{"compound": "Mn8Ni5Rh3", "space_group": "Pm-3m, cubic", "method": "r²SCAN", "ρ [g/cm^3]": 8.27, "E_hull (compound itself excluded from the hull) [meV atom⁻¹]": -5, "atomisation energy per atom [eV atom⁻¹]": 4.45, "electronic DOS g(EF) [per eV per atom]": 0.18}
{"compound": "GeAs (germanium arsenide)", "space_group": "C2, monoclinic", "method": "r2SCAN+D4", "ρ [g/cm^3]": 5.29, "E_hull (compound itself excluded from the hull) [meV atom⁻¹]": 119, "electronic DOS g(EF) [per eV per atom]": 0.29, "observed": "GeAs (tetragonal high-pressure phase (distorted NaCl), quenched, I4mm): density = 6.1 g/cm³ (X-ray density)"}
{"compound": "K2LiNi3O8", "space_group": "Pm", "method": "r2SCAN+U", "ρ [g/cm^3]": 3.77, "E_hull (compound itself excluded from the hull) [meV atom⁻¹]": 92}
{"compound": "KLa2NbO6", "space_group": "P21/c, monoclinic", "method": "r²SCAN", "ρ [g/cm^3]": 5.42, "E_hull (compound itself excluded from the hull) [meV atom⁻¹]": 83, "atomisation energy per atom [eV atom⁻¹]": 6.43}
{"compound": "Mg3Fe9Cr4O24", "space_group": "P1", "method": "r²SCAN", "ρ [g/cm^3]": 4.69, "E_hull (compound itself excluded from the hull) [meV atom⁻¹]": 65, "atomisation energy per atom [eV atom⁻¹]": 5.23}
{"compound": "IrSBr5", "space_group": "C2", "method": "r2SCAN+rVV10", "ρ [g/cm^3]": 4.74, "E_hull (compound itself excluded from the hull) [meV atom⁻¹]": 52, "atomisation energy per atom [eV atom⁻¹]": 2.79}
{"compound": "ReAlSi", "space_group": "I4mm", "system": "no spin", "method": "r²SCAN", "ρ [g/cm^3]": 9.92, "atomisation energy per atom [eV atom⁻¹]": 5.78}
{"compound": "CsH (cesium hydride)", "space_group": "Pm-3m, cubic", "method": "r2SCAN+rVV10", "ρ [g/cm^3]": 4.17, "E_hull (compound itself excluded from the hull) [meV atom⁻¹]": -73, "atomisation energy per atom [eV atom⁻¹]": 1.86, "observed": "CsH (Fm-3m): cohesive energy = 82.7 kcal/mol (298 K); CsH (cubic, Fm-3m): density = 3.42 g/cm³ (298 K)"}
{"compound": "YIr4B4", "space_group": "P42/nmc, tetragonal", "method": "PBE", "ρ [g/cm^3]": 13.76, "E_hull (compound itself excluded from the hull) [meV atom⁻¹]": 54, "atomisation energy per atom [eV atom⁻¹]": 7.01, "electronic DOS g(EF) [per eV per atom]": 0.41}
{"compound": "Ni4Au2Si7", "space_group": "C2/m", "method": "r²SCAN", "ρ [g/cm^3]": 7.65, "E_hull (compound itself excluded from the hull) [meV atom⁻¹]": -3, "atomisation energy per atom [eV atom⁻¹]": 4.81, "electronic DOS g(EF) [per eV per atom]": 0.14}
{"compound": "LiCoAlH5", "space_group": "P4/nmm, tetragonal", "method": "PBE", "ρ [g/cm^3]": 2.87, "E_hull (compound itself excluded from the hull) [meV atom⁻¹]": 38, "atomisation energy per atom [eV atom⁻¹]": 2.89, "electronic DOS g(EF) [per eV per atom]": 0.04}
{"compound": "Na2HgS2", "space_group": "I4/mmm, tetragonal", "method": "r2SCAN+rVV10", "ρ [g/cm^3]": 4.08, "E_hull (compound itself excluded from the hull) [meV atom⁻¹]": 25, "atomisation energy per atom [eV atom⁻¹]": 2.73}
{"compound": "LuHf2TaO8", "space_group": "P2, monoclinic", "method": "r²SCAN", "ρ [g/cm^3]": 9.40, "E_hull (compound itself excluded from the hull) [meV atom⁻¹]": 51, "atomisation energy per atom [eV atom⁻¹]": 7.59}
{"compound": "TmPt3B", "space_group": "I4mm", "method": "PBE", "ρ [g/cm^3]": 16.01, "E_hull (compound itself excluded from the hull) [meV atom⁻¹]": 32, "electronic DOS g(EF) [per eV per atom]": 0.35}
{"compound": "ThIrCl", "space_group": "P-3m1, trigonal", "method": "r2SCAN+rVV10", "ρ [g/cm^3]": 9.79, "E_hull (compound itself excluded from the hull) [meV atom⁻¹]": 108, "atomisation energy per atom [eV atom⁻¹]": 6.62}
{"compound": "RbScO2", "space_group": "R-3m, rhombohedral", "method": "r²SCAN", "ρ [g/cm^3]": 4.60, "E_hull (compound itself excluded from the hull) [meV atom⁻¹]": -24, "atomisation energy per atom [eV atom⁻¹]": 5.55}